Computed values

Within harmonic transition-state theory on rev-vdW-DF2, the bond-breaking step SiI₃CH₃* → CH₃* + SiI₃* on C54-TiSi₂(131) (a < b < c) terminated in Si/Ti (remark: this method missed its lab check on barriers; it probably has a faster way to split; only an estimate, as no saddle converged) is found to have a log10 of the backward rate constant in s⁻¹ (300 °C, per site at unit coverages) of 7.1 and a log10 of the reaction probability per collision from the gas (300 °C) of 0.0.
Within PBEsol ΔSCF on r2SCAN+rVV10 geometries, a Si atom (in C2H7O2Si; bonded to 2 O and C, and to O of the surface) of the adsorbed product of the step O-SiMe(OMe)2* + H2O → O-SiMe(OH)(OMe)* + MeOH (earlier: SiMe(OMe)3 binds at O-H and loses OMe as MeOH) on a-SiO₂ (4.1 OH/nm²) (θ = 0.69 nm⁻²) (remark: its lab check passed, but had no case like this; one small patch, and a learned potential made the glass; the surface is metastable, as it has a lower form; the product may have lower forms) is found to have a core-level Si 2p3/2 binding energy (from the vacuum level of the adsorbate-free surface, calibrated to one measured line) of 107.67 eV and a core-level Si 2p3/2 binding-energy shift (relative to the substrate's own line) of -0.92 eV.
Within r²SCAN, Cl_Sc at the CSL interface between Al₃Sc(111) and wurtzite AlN(0001̄) with N termination of the AlN (on the most open Sc position, 1 solute per 1.16 nm², 4:13 surface-cell ratio, 13.9° in-plane rotation, AlN under 3.2% and 3.2% strain) (remark: not checked against measurements; an idealized interface, with no sites tried inside the AlN; the solute relaxes over 1 Å off that site) is found to have a segregation energy from a substitutional site in bulk Al3Sc (negative if bound) of -2.34 eV.
A scandium–zinc defect pair (Sc_Ga–Zn_Ga) in gallium nitride (GaN) (charge 0, spin 1/2, about Cs symmetry, nucleus: Ga with 4 N at 1.91 to 1.95 Å, 3.82 Å from the atom with the most spin, mean of 2 alike) was studied in DD-PBE0 on HSE06 geometries (remark: the isotropic part lacks core polarization), where its isotropic ⁶⁹Ga hyperfine coupling a equals -17.4 MHz and its axial ⁶⁹Ga hyperfine coupling b (A∥ = a + 2b) equals -0.38 MHz.
A surface Ta atom (bonded to 5 N, and to N of the adsorbate; 0.5 Å below the adsorbate-free surface's top heavy atom; one of 2 alike) beside intact adsorbed Ta(NMe2)5 on bare cubic TaN(100), distorted (coverage 0.65 per nm²) was studied in r2SCAN ΔSCF on r2SCAN+rVV10 geometries (remark: its lab check passed, but had no case like this; the thin slab distorts; the surface is metastable, as it has a lower form; partly dissociated, with a bond stretched by over 18%; the slab is probably too thin, so it may be 0.4 eV off; its calibration, in a metal, may not carry over), where its core-level Ta 4f7/2 binding energy (from the Fermi level, calibrated to one measured line) equals 23.86 eV.
Within DD-PBE0 on HSE06 geometries, C on O's site next to Y on Hf's site in monoclinic HfO2 in P21/c (charge +2, spin 1/2, on the O site with 3 Hf at a mean 2.08 Å, about C1 symmetry, nucleus: Hf with 6 O at 2.03 to 2.28 Å and 1 C at 2.52 Å, 2.52 Å from the atom with the most spin) (remark: the isotropic part lacks core polarization) is found to have an isotropic ¹⁷⁷Hf hyperfine coupling a of 62.2 MHz and an axial ¹⁷⁷Hf hyperfine coupling b (A∥ = a + 2b) of 6.62 MHz.
Cl on O's site next to Ga on Zr's site in monoclinic ZrO2 in P21/c (charge -1, spin 1/2, on the O site with 3 Zr at a mean 2.09 Å, about C1 symmetry, nucleus: Zr with 6 O at 2.12 to 2.29 Å and 1 Cl at 2.51 Å, with the most spin) was studied in HSE06 (remark: this charge is never the stable one), where its net spin on the atom (in its Voronoi cell) equals 0.364 electrons, its net s spin on the atom (in its PAW sphere) equals 0.030 electrons and its net d spin on the atom (in its PAW sphere) equals 0.268 electrons.
Within ωB97M-V//ωB97X-D3(BJ), the gas-phase reaction of WO₂Cl₂ with (CH₃)₂NNH₂ giving WO₂(CH₃N(CH₃)NH)Cl and HCl is found to have a Eckart tunneling factor at the highest transition state (100 °C) of 1.3, a Eckart tunneling factor at the highest transition state (200 °C) of 1.2, a Eckart tunneling factor at the highest transition state (300 °C) of 1.1 and a Eckart tunneling factor at the highest transition state (400 °C) of 1.1.